| formula | space group | system | method | electron work function [eV] |
|---|---|---|---|---|
| AlAu6Pd2 | C2/m | (100) face, film thickness 21.1 Å | r2SCAN+SOC | 4.97 |
| Pd3NbMg2 | P4/mmm | (101) face, film thickness 14.1 Å | optB86b-vdW | 4.09 |
| Ir3Nb | P63/mmc | (10-10) face, film thickness 9.6 Å | TM | 4.62 |
| Sc4IrCu2Al | R-3m | (10-10) surface, 5.3 Å film | DFT-PBEsol | 3.49 |